Computed values

Q: What does ωB97M-V/SMD//B3LYP-D4 give for the aqueous cleavage of the Ge-Ge bond of Ge(OH)3-GeH3 (a cluster model of germanium) by F⁻ with NH4⁺ (3 further explicit waters, etchant at 1 mol/L, its parts already together, associative path) (remark: this method missed its lab check)?
A: The Gibbs free energy change from the separated reactants to the product complex at 25 °C is 45.5 kJ mol⁻¹.

Q: What does r2SCAN-D4/SMD//B3LYP-D4 give for the aqueous cleavage of the Al-P bond of AlCl2(H2O)-PH2 (a cluster model of AlP) by H3PO4 (3 further explicit waters, etchant at 1 mol/L, a path on which the metal first binds the new group) (remark: this method missed its lab check; includes the metal's uptake of water; the metal may hold too few waters)?
A: The Gibbs free energy change from the separated reactants to the product complex at 25 °C is -114.6 kJ mol⁻¹.

Q: What does PBE0-D3(BJ)/SMD//B3LYP-D4 give for the Al(OH)$_{2}$(H$_{2}$O)-AsH$_{2}$ + H$_{2}$O$_{2}$ reaction in water (Al–As bond oxidation, cluster model of AlAs) (3 additional explicit water molecules, 1 M etchant, stepwise oxidation) (remark: this method missed its lab check; includes the metal's uptake of water; the metal may hold too few waters)?
A: The Gibbs free energy change from the separated reactants to the product complex at 25 °C is -385.8 kJ mol⁻¹.

Q: What does DLPNO-CCSD(T)/CBS//B3LYP-D4 plus ωB97M-V/SMD solvation give for the cleavage of the Si–O bond by aqueous F⁻ in the SiF$_{3}$-OSi(OH)$_{3}$ cluster model of SiO$_{2}$ (extra explicit waters: 2, etchant: 1 M, mechanism: associative) (remark: this method missed its lab check)?
A: The Gibbs free energy change from the separated reactants to the product complex at 25 °C is -45.7 kJ mol⁻¹.